Computed values

Formula; Space group; System; measured; Theory; Remark; Result
(11-20) YAgAl4Ge2 surface; R-3m; 8.4-Å-thick slab; -; hybrid DFT (HSE06); -; workfunction 4.2 eV
(101) MoIr surface; P4/mmm; 8.9-Å-thick slab; -; hybrid DFT (HSE06); doubtful: it includes the strain energy of another functional's geometry; surface energy 2.9 J/m²
NbRh; Pmma; (110) surface, 5.1 Å film; bulk NbRh (L1_0, P4/mmm): band gap = 0 eV (a metal, no gap); r²SCAN+rVV10; -; calculated band-gap energy 0.0 eV
Sr2Cu3O5; Cmmm; Ag substituting for Sr (Ag_Sr), substitution level 1/8; -; SOGGA; doubtful: it includes the strain energy of another functional's geometry; substitution energy E_sub 6.3 eV
(001) LuAlO3 perovskite surface; -; 10.2-Å-thick slab; -; hybrid DFT (HSE06); -; IP 7.2 eV
Ta10Ge7; P-31m; In substituting for Ge (6-fold site), 1 in 14; -; DFT (PBEsol); -; DOS near E_F (about ±0.4 eV) 0.493 states/eV per atom
Y3GeC; Cmcm; neutral Ge vacancy (V_Ge), supercell of 30 atoms; -; DFT (r2SCAN); -; "average nearest-neighbor outward relaxation at the defect site 0.035 angstrom; maximum host-atom displacement Δr_max 0.193 angstrom"
Sr3Mg2As4; C2/m; -; -; DFT (PBEsol); -; E_f -1.0 eV/atom
(100) Pb2SnSSe2 surface; Imm2; 8.4-Å-thick slab; -; DFT (PBEsol); -; IP 4.4 eV
Sc4InN3; P6_3/mmc; Zr substituting for Sc (Zr_Sc) (3-fold site), substitution level 1/24; -; DFT (r2SCAN); -; substitution energy E_sub 0.5 eV
CaMgCu; P4/nmm; -; -; DFT (LDA); doubtful: it includes the strain energy of another functional's geometry; E_f -0.1 eV/atom
ilmenite-type ZnSiO3; R-3; Pt substituting for Zn, 25% Pt; -; hybrid DFT (HSE06); -; "a-axis lattice constant 4.755 angstrom; c lattice constant 14.28 angstrom; avg. dopant–NN distance (3 neighbors) 2.155 angstrom; relative variation of the volume per atom 3.836 %"
ZnTe; R-3m; -; ZnTe (F-43m): hole mass = 0.68 m_e; rSCAN; -; orientationally averaged effective hole mass (harmonic average) 0.344 m0
GeTe; -; two-dimensional (2D) nanosheet; -; DFT (r2SCAN); -; electron affinity χ 3.8 eV
Cd4Zn3S6Se; R3m; neutral S vacancy (V_S) (site 6 of 6), 42-atom cell, μ_i = μ_i(pure element); -; DFT (PBEsol); -; formation enthalpy 2.6 eV
RbK2TeH; P4/mmm; Br substituting for Te, 1 in 8; -; mBEEF; -; "calculated largest energy gap near the Fermi level 2.474 eV; calculated HOMO-LUMO gap 0.424 eV"
CsFeGaF6; P312; -; -; PET-OMat-S (machine-learned potential); -; minimum optical phonon frequency ω_min at the Γ point (imaginary modes negative) 57.82 cm^-1
Rb2NiCl5; I4mm; -; -; r²SCAN0; -; "calculated largest energy gap near the Fermi level 2.149 eV; calculated HOMO-LUMO gap 2.149 eV; largest local magnetic moment (spin contribution) 1.198 Bohr magnetons"
K2SeSO8; P1; -; -; vdW-DF-cx; -; E_f -1.3 eV/atom
(110) half-Heusler CePtBi surface; -; 9.6-Å-thick slab; -; PET-OMat-S (machine-learned potential); -; surface energy 0.7 J/m²
beta-NiMn; -; Zn substituting for Mn (Zn_Mn), doped with 25% zinc; -; DFT (PBEsol); -; "DOS near E_F (about ±0.4 eV) 0.727 states/eV per atom; spin polarization around the Fermi energy -30.22 %; total spin magnetic moment of the cell 12.99 Bohr magnetons; largest local magnetic moment (spin contribution) 3.379 Bohr magnetons"
Co5Ni2; C2/m; -; -; DFT (r2SCAN); -; total magnetic moment per atom 1.5 Bohr magnetons per atom
Ca2RhN2; I4/mmm; neutral Ca vacancy (V_Ca), 25-atom cell, μ_i = μ_i(pure element); -; hybrid DFT (HSE06); doubtful: it includes the strain energy of another functional's geometry; formation enthalpy 4.1 eV
BaLaF5; C2/c; neutral La-on-Ba antisite defect (La_Ba), 28-atom cell, μ_i = μ_i(pure element); -; DFT (r2SCAN); -; formation enthalpy 1.7 eV